Computed values

As measured, VO2 (monoclinic, P21/c) has a formation enthalpy of -718 kJ/mol (298 K). We ran hybrid DFT (HSE06) on VO2 (space group P4/nmm, #129) and found that its E_f is -2.51 eV/atom.
We ran r2SCAN+rVV10 on Si4O5(PO4)2 (space group P1, #1) and found that its magnetization M is 0.00 μB per atom.
When a (1 1 -1)-oriented surface of Sc2Rh3Al9 (space group C2/c, #15) is calculated with DFT (r2SCAN), the surface formation energy is 1.90 J m⁻².
We ran hybrid DFT (HSE06) on Rb2Sr3Cl8 (space group C2/m, #12) and found that its theoretical band gap is 6.58 eV.
We ran r2SCAN+rVV10 on AgCdBeAlS4 (space group Pc) and found that its E_f is -0.94 eV/atom.
When CaScGaO4 (space group Pnma, #62) is calculated with DFT (r2SCAN), the magnetization M is 0.00 μB per atom.
When a P substitutional on S (P_S) in LiNd3SiS7 (space group P63, #173) is calculated with r2SCAN, against HSE06's band edges (remark: 4f levels left out), the defect donor level below the conduction band edge is 1.99 eV, the acceptor transition level of the dopant relative to the valence-band maximum is 0.97 eV and the deepest defect energy level (above the VBM or below the CBM, whichever is closer) is 0.97 eV.
We ran DFT (r2SCAN) on Mg3Ta4O12F2 (space group P21/c, #14) and found that its crystallographic density D_x is 7.08 g/cm3, its decomposition energy ΔE_d (compound minus competing phases) is 33 meV atom⁻¹ and its cohesive energy of the solid is 6.67 eV/atom.
We ran r2SCAN+rVV10 on CdAl (space group P63/mmc, #194) and found that its rigidity modulus is 26 GPa and its modulus of elasticity is 69 GPa.
When Al2CrTe4 (space group P-3m1, #164) is calculated with r2SCAN+U+rVV10, the crystallographic density D_x is 4.85 g/cm3, the decomposition energy ΔE_d (compound minus competing phases) is 31 meV atom⁻¹ and the D(E_F) is 0.25 per eV per atom.
When Na2Ge2O5 (space group Pbca, #61) is calculated with DFT (r2SCAN), the E_f is -1.90 eV/atom.
We ran a search for surface states (r2SCAN) on Al4Ge3O12 (space group P21212, #18) (face: (0 0 1)) and found that its theoretical part of the energy gap E_g taken up by surface states is 0.20 eV, its theoretical band gap narrowing due to occupied surface states is 0.00 eV and its theoretical in-gap extent of unoccupied surface states below the bulk CBM is 0.20 eV.
We ran DFT (r2SCAN) on Lu15Co16Ni17 (space group F-43m, #216) and found that its magnetization M is 0.47 μB per atom.
When Ga5IrSi3O15 (space group P21/m, #11) (carriers: both) is calculated with HSE06 with spin-orbit coupling where it matters, averaged at 300 K, over all directions, the average hole effective mass (HSE06) is 5.28 m_0.
We ran r2SCAN+U on Mo3O8 (space group P21/m) and found that its theoretical E_g (direct) is 1.32 eV.
We ran r2SCAN+rVV10 on Ba5In4Sn4Br2 (space group R-3m, #166) and found that its magnetization M is 0.00 μB per atom.